Q: What does r2SCAN+rVV10 shifted to the HSE06 gap give for PuO2(OH)2 in C2/m?
A: The direct-transition absorption onset at α = 1 × 10⁴ cm⁻¹ is 3.23 eV, the calculated absorption onset energy minus bandgap is 0.09 eV, the direct-transition absorption onset at α = 10 × 10⁴ cm⁻¹ is 3.98 eV, the α<sub>direct</sub> at λ = 589 nm is 0.00 per μm and the limiting efficiency of a 0.5-micrometre-thick solar cell based on the direct absorption spectrum is 2.4 %.

Task: estimate the r2SCAN shifted to the HSE06 gap result for BaSmCuO2(BO3) in P4bm (remark: 4f levels left out).
Answer: direct-transition absorption onset at α = 1 × 10⁴ cm⁻¹ 3.72 eV, calculated absorption onset energy minus bandgap 0.84 eV, direct-transition absorption onset at α = 10 × 10⁴ cm⁻¹ 3.72 eV, α<sub>direct</sub> at λ = 589 nm 0.00 per μm and limiting efficiency of a 0.5-micrometre-thick solar cell based on the direct absorption spectrum 0.4 %

Q: What does r2SCAN shifted to the HSE06 gap give for K<sub>2</sub>Mo<sub>3</sub>O<sub>12</sub>Ti in No. 166?
A: The direct-transition absorption onset at α = 1 × 10⁴ cm⁻¹ is 3.36 eV, the calculated absorption onset energy minus bandgap is 0.22 eV, the direct-transition absorption onset at α = 10 × 10⁴ cm⁻¹ is 3.70 eV, the α<sub>direct</sub> at λ = 589 nm is 0.00 per μm and the limiting efficiency of a 0.5-micrometre-thick solar cell based on the direct absorption spectrum is 1.9 %.

Q: What does r2SCAN shifted to the HSE06 gap give for AgCaF<sub>6</sub>Ga in No. 163?
A: The direct-transition absorption onset at α = 1 × 10⁴ cm⁻¹ is 5.31 eV, the calculated absorption onset energy minus bandgap is 0.69 eV, the direct-transition absorption onset at α = 10 × 10⁴ cm⁻¹ is 7.88 eV, the α<sub>direct</sub> at λ = 589 nm is 0.00 per μm and the limiting efficiency of a 0.5-micrometre-thick solar cell based on the direct absorption spectrum is 0.0 %.

Task: estimate the r2SCAN shifted to the HSE06 gap result for NaCmF<sub>4</sub> in No. 143.
Answer: direct-transition absorption onset at α = 1 × 10⁴ cm⁻¹ 7.51 eV, calculated absorption onset energy minus bandgap 0.13 eV, direct-transition absorption onset at α = 10 × 10⁴ cm⁻¹ 9.76 eV, α<sub>direct</sub> at λ = 589 nm 0.00 per μm and limiting efficiency of a 0.5-micrometre-thick solar cell based on the direct absorption spectrum 0.0 %

Task: estimate the r2SCAN shifted to the HSE06 gap result for γ-trizinc bis(orthophosphate) in No. 14.
Answer: direct-transition absorption onset at α = 1 × 10⁴ cm⁻¹ 6.83 eV, calculated absorption onset energy minus bandgap 1.16 eV, direct-transition absorption onset at α = 10 × 10⁴ cm⁻¹ 7.49 eV, α<sub>direct</sub> at λ = 589 nm 0.00 per μm and limiting efficiency of a 0.5-micrometre-thick solar cell based on the direct absorption spectrum 0.0 %

Task: estimate the r2SCAN shifted to the HSE06 gap result for CsHMoO<sub>9</sub>P<sub>2</sub> in No. 14.
Answer: direct-transition absorption onset at α = 1 × 10⁴ cm⁻¹ 4.89 eV, calculated absorption onset energy minus bandgap 0.10 eV, direct-transition absorption onset at α = 10 × 10⁴ cm⁻¹ 5.27 eV, α<sub>direct</sub> at λ = 589 nm 0.00 per μm and limiting efficiency of a 0.5-micrometre-thick solar cell based on the direct absorption spectrum 0.0 %

Q: What does r2SCAN+U shifted to the HSE06 gap give for CaMnO<sub>8</sub>P<sub>2</sub> in No. 147?
A: The direct-transition absorption onset at α = 1 × 10⁴ cm⁻¹ is 3.35 eV, the calculated absorption onset energy minus bandgap is 0.08 eV, the direct-transition absorption onset at α = 10 × 10⁴ cm⁻¹ is 3.44 eV, the α<sub>direct</sub> at λ = 589 nm is 0.00 per μm and the limiting efficiency of a 0.5-micrometre-thick solar cell based on the direct absorption spectrum is 1.9 %.